[r²SCAN with spin–orbit coupling] hexagonal close-packed rhenium (remark: not checked against measurements; the lattice has imaginary phonons at 295 K in one or more functionals): total Fermi surface area, summed over both spins = 38.6 Å⁻², average Fermi velocity = 6.42 ×10⁵ m/s, g(EF), electronic density of states per atom at the Fermi level = 0.622 states/(eV atom)
[DFT (PBEsol)] NbIr intermetallic [P4/mmm] (remark: not checked against measurements; the lattice has imaginary phonons at 295 K in one or more functionals): total Fermi surface area, summed over both spins = 53.6 Å⁻², average Fermi velocity = 7.36 ×10⁵ m/s, g(EF), electronic density of states per atom at the Fermi level = 0.783 states/(eV atom)
[r²SCAN with spin–orbit coupling] delta-Ni2Al3 (remark: not checked against measurements): total Fermi surface area, summed over both spins = 21.4 Å⁻², average Fermi velocity = 8.37 ×10⁵ m/s, g(EF), electronic density of states per atom at the Fermi level = 0.237 states/(eV atom)
[r²SCAN with spin–orbit coupling] D019 Al3Y [P63/mmc] (remark: not checked against measurements): total Fermi surface area, summed over both spins = 17.0 Å⁻², average Fermi velocity = 7.13 ×10⁵ m/s, g(EF), electronic density of states per atom at the Fermi level = 0.317 states/(eV atom)
[TASK] hafnium cobalt silicide HfCo2Si2 [I4/mmm] (remark: not checked against measurements): total Fermi surface area, summed over both spins = 23.9 Å⁻², average Fermi velocity = 5.58 ×10⁵ m/s, g(EF), electronic density of states per atom at the Fermi level = 0.382 states/(eV atom)
[TASK] calcium nickel silicide CaNi2Si [P63/mmc] (remark: not checked against measurements): total Fermi surface area, summed over both spins = 30.9 Å⁻², average Fermi velocity = 6.79 ×10⁵ m/s, g(EF), electronic density of states per atom at the Fermi level = 0.504 states/(eV atom)
[RPBE] LaPd2Si2 [I4/mmm] (remark: not checked against measurements): total Fermi surface area, summed over both spins = 24.6 Å⁻², average Fermi velocity = 6.24 ×10⁵ m/s, g(EF), electronic density of states per atom at the Fermi level = 0.497 states/(eV atom)
[DFT (r2SCAN)] calcium palladium germanide Ca2Pd3Ge [R-3m] (remark: not checked against measurements): total Fermi surface area, summed over both spins = 14.9 Å⁻², average Fermi velocity = 7.28 ×10⁵ m/s, g(EF), electronic density of states per atom at the Fermi level = 0.264 states/(eV atom)
[hybrid DFT (HSE06)] L21 Cu2ScAl (remark: not checked against measurements): total Fermi surface area, summed over both spins = 22.8 Å⁻², average Fermi velocity = 7.79 ×10⁵ m/s, g(EF), electronic density of states per atom at the Fermi level = 0.289 states/(eV atom)
[LAK] lutetium nickel boride LuNi4B [P6/mmm] (remark: not checked against measurements): total Fermi surface area, summed over both spins = 20.5 Å⁻², average Fermi velocity = 4.37 ×10⁵ m/s, g(EF), electronic density of states per atom at the Fermi level = 0.375 states/(eV atom)
[TASK] magnesium copper silicide Mg2Cu3Si [P63/mmc] (remark: not checked against measurements): total Fermi surface area, summed over both spins = 20.5 Å⁻², average Fermi velocity = 9.09 ×10⁵ m/s, g(EF), electronic density of states per atom at the Fermi level = 0.201 states/(eV atom)
[TASK] Heusler Rh2CuSn [Fm-3m] (remark: not checked against measurements): total Fermi surface area, summed over both spins = 22.3 Å⁻², average Fermi velocity = 7.66 ×10⁵ m/s, g(EF), electronic density of states per atom at the Fermi level = 0.383 states/(eV atom)
[hybrid DFT (HSE06)] ScNi intermetallic [Pm-3m] (remark: not checked against measurements; this method has a lower state, which isn't used): total Fermi surface area, summed over both spins = 42.5 Å⁻², average Fermi velocity = 7.95 ×10⁵ m/s, g(EF), electronic density of states per atom at the Fermi level = 0.524 states/(eV atom)
[LAK] ZrBe2 intermetallic [P6/mmm] (remark: not checked against measurements; the lattice has imaginary phonons at 295 K in one or more functionals): total Fermi surface area, summed over both spins = 31.9 Å⁻², average Fermi velocity = 5.14 ×10⁵ m/s, g(EF), electronic density of states per atom at the Fermi level = 0.535 states/(eV atom)
[DFT (r2SCAN)] palladium boride Pd2B [Pnnm] (remark: not checked against measurements): total Fermi surface area, summed over both spins = 25.6 Å⁻², average Fermi velocity = 8.30 ×10⁵ m/s, g(EF), electronic density of states per atom at the Fermi level = 0.264 states/(eV atom)
[DFT (PBEsol)] Al2Y [Fd-3m] (remark: not checked against measurements): total Fermi surface area, summed over both spins = 18.1 Å⁻², average Fermi velocity = 4.38 ×10⁵ m/s, g(EF), electronic density of states per atom at the Fermi level = 0.711 states/(eV atom)
[RPBE] L11 PtCu [R-3m] (remark: not checked against measurements): total Fermi surface area, summed over both spins = 35.9 Å⁻², average Fermi velocity = 7.87 ×10⁵ m/s, g(EF), electronic density of states per atom at the Fermi level = 0.419 states/(eV atom)
[DFT (r2SCAN)] δ-Ni5Ga3, cell chosen so that a < b (remark: not checked against measurements): total Fermi surface area, summed over both spins = 23.5 Å⁻², average Fermi velocity = 4.40 ×10⁵ m/s, g(EF), electronic density of states per atom at the Fermi level = 0.470 states/(eV atom)
[RPBE] MgAg2Cd intermetallic [Fm-3m] (remark: not checked against measurements): total Fermi surface area, summed over both spins = 31.5 Å⁻², average Fermi velocity = 13.8 ×10⁵ m/s, g(EF), electronic density of states per atom at the Fermi level = 0.285 states/(eV atom)
[hybrid DFT (HSE06)] yttrium nickel germanide YNi2Ge2 [I4/mmm] (remark: not checked against measurements; this method has a lower state, which isn't used): total Fermi surface area, summed over both spins = 28.0 Å⁻², average Fermi velocity = 7.37 ×10⁵ m/s, g(EF), electronic density of states per atom at the Fermi level = 0.445 states/(eV atom)
[r²SCAN with spin–orbit coupling] L10 CuAu (remark: not checked against measurements; the lattice has imaginary phonons at 295 K in one or more functionals): total Fermi surface area, summed over both spins = 36.9 Å⁻², average Fermi velocity = 11.7 ×10⁵ m/s, g(EF), electronic density of states per atom at the Fermi level = 0.292 states/(eV atom)
[hybrid DFT (HSE06)] Cu3Au-type TaIr3 (remark: not checked against measurements): total Fermi surface area, summed over both spins = 20.1 Å⁻², average Fermi velocity = 9.27 ×10⁵ m/s, g(EF), electronic density of states per atom at the Fermi level = 0.213 states/(eV atom)
[LAK] Ag [Fm-3m] (remark: not checked against measurements): total Fermi surface area, summed over both spins = 35.9 Å⁻², average Fermi velocity = 15.3 ×10⁵ m/s, g(EF), electronic density of states per atom at the Fermi level = 0.256 states/(eV atom)
[LAK] cubic Laves phase Al2Sc (remark: not checked against measurements): total Fermi surface area, summed over both spins = 22.1 Å⁻², average Fermi velocity = 5.18 ×10⁵ m/s, g(EF), electronic density of states per atom at the Fermi level = 0.530 states/(eV atom)
[RPBE] B19 MoPt (remark: not checked against measurements): total Fermi surface area, summed over both spins = 32.1 Å⁻², average Fermi velocity = 4.72 ×10⁵ m/s, g(EF), electronic density of states per atom at the Fermi level = 0.881 states/(eV atom)
[RPBE] rock-salt tin monophosphide (remark: not checked against measurements): total Fermi surface area, summed over both spins = 32.7 Å⁻², average Fermi velocity = 13.6 ×10⁵ m/s, g(EF), electronic density of states per atom at the Fermi level = 0.335 states/(eV atom)
[hybrid DFT (HSE06)] Mo3Ir [Pm-3n] (remark: not checked against measurements; the lattice has imaginary phonons at 295 K in one or more functionals): total Fermi surface area, summed over both spins = 29.1 Å⁻², average Fermi velocity = 4.20 ×10⁵ m/s, g(EF), electronic density of states per atom at the Fermi level = 0.770 states/(eV atom)
[r²SCAN with spin–orbit coupling] fluorite-type AuGa2 (remark: not checked against measurements): total Fermi surface area, summed over both spins = 27.2 Å⁻², average Fermi velocity = 12.2 ×10⁵ m/s, g(EF), electronic density of states per atom at the Fermi level = 0.282 states/(eV atom)
[DFT (PBEsol)] rock-salt TiN [Fm-3m] (remark: not checked against measurements): total Fermi surface area, summed over both spins = 51.4 Å⁻², average Fermi velocity = 7.62 ×10⁵ m/s, g(EF), electronic density of states per atom at the Fermi level = 0.400 states/(eV atom)
[RPBE] ThCr2Si2-type ScCo2Si2 (remark: not checked against measurements): total Fermi surface area, summed over both spins = 21.1 Å⁻², average Fermi velocity = 4.28 ×10⁵ m/s, g(EF), electronic density of states per atom at the Fermi level = 0.546 states/(eV atom)
[r²SCAN with spin–orbit coupling] copper (Cu) [Fm-3m] (remark: not checked against measurements): total Fermi surface area, summed over both spins = 46.4 Å⁻², average Fermi velocity = 11.5 ×10⁵ m/s, g(EF), electronic density of states per atom at the Fermi level = 0.285 states/(eV atom)
[DFT (PBEsol)] hexagonal Ni3Sn (remark: not checked against measurements): total Fermi surface area, summed over both spins = 24.3 Å⁻², average Fermi velocity = 4.14 ×10⁵ m/s, g(EF), electronic density of states per atom at the Fermi level = 0.530 states/(eV atom)